Computed values

LDA (VWN) predicts that NiPt2Fe [#123] (+1.5% equibiaxial strain in (001)) has a net magnetization of 1.2 μB per atom.

rVV10 gives C31H16Br2N9 [#2] a lowest zone-centre optic mode frequency (negative when imaginary) of 20.56 cm^-1.

Stillinger-Weber (force field) gives Zn5CdSSe5 [#156] ([11-20] axis strained uniaxially by -1.6%) a V/N of 23 Å³ per atom.

hybrid DFT (HSE06) predicts that Fe2InSi [P4/mmm] (no spin) has a calculated band-gap energy of 0.0 eV.

Tersoff (force field) gives silica [#19] (+0.5% equibiaxial strain in (001)) a strain-induced change in total energy of 0.172 meV per atom and a ⟨σ_∥⟩ (tension positive) of 0.367 GPa.

TASK gives Sb2SO6 [#68] an electron band mass of 0.67 m0.

DFT (r2SCAN) predicts that Al4Cu2Co [#166] has a formation energy per atom of -0.1 eV/atom.

HSE06@PBE gives CuPt-ordered GaP0.5As0.5 (at a pressure of 1 GPa) a calculated E_g (direct) of 1.863 eV. When GaP0.5As0.5 (alloy, F-43m) is measured, the smallest direct gap is 2.04 eV (polycrystal, 1e+17 carriers per cm³, 300 K, electroreflectance).

DFT (PBEsol) gives spinel nickel germanate ([110] axis strained uniaxially by +1.5%) a V/N of 10 Å³ per atom.

r2SCAN50 gives Ag2KPCl6 [#146] (+3% equibiaxial strain in (0001)) a calculated band-gap energy of 6.8 eV.

DFT (PBEsol) predicts that Al2CuCo3 [#156] (at a pressure of 3 GPa) has a volumetric strain of -1.761 %.

DFT (PBEsol) predicts that RbNbS3 [Amm2] (remark: doubtful: the gap is so narrow that the bands may be crossed or inverted) has a calculated E_g (direct) of 1.045 eV.